Computed values

Calculations on Li replacing Ga adjacent to Li at an interstitial site in GaN (charge 0, spin 1/2, about Cs symmetry, nucleus: Li with 4 N at 1.85 to 2.29 Å, 1 Li at 2.03 Å and 3 Ga at 2.47 to 2.58 Å, part of the defect, 3.11 Å from the atom with the most spin) with PBEsol on HSE06 geometries yield an a_iso(⁷Li) of 7.71 MHz, an anisotropic ⁷Li hyperfine constant b (A∥ = a + 2b) of 0.13 MHz, an e²qQ/h for ⁷Li of -0.38 MHz and a Voronoi atomic spin population ρ of 0.004 electrons.

With PBEsol on HSE06 geometries, we obtain for Li replacing Ga in monoclinic Ga2O3 (charge 0, spin 1, on the Ga site with 4 O at a mean 1.84 Å, about C1 symmetry, nucleus: Li with 4 O at 1.81 to 1.97 Å, part of the defect, 1.97 Å from the atom with the most spin) an a_iso(⁷Li) of -2.56 MHz, an anisotropic ⁷Li hyperfine constant b (A∥ = a + 2b) of -0.97 MHz, an e²qQ/h for ⁷Li of 0.14 MHz and a Voronoi atomic spin population ρ of -0.006 electrons.